Computed values

Formula  Symmetry  System  Functional  Remark  Classical barrier to electron trapping by the defect in charge state 0, from configuration-coordinate curves [eV]  Marcus barrier for conduction-band electron capture by the 0 charge state [eV]  Marcus hole-capture barrier, q = -1 [eV]
wurtzite AlN  P63mc  Tc on Al's site, net spin 4 μB at charge 0 and 5 μB at charge -1, in a metastable form at charge 0  DD-r2SCAN  such barriers missed their lab check, and real ones can be far lower  0.83  0.84  2.35